Computed values

r2SCAN predicts that Ba4Tc3O10 (I4/mmm) has an energy above hull of 0.0 meV/atom, a cohesive energy of 5.74 eV/atom and a density of 6.94 g/cm³.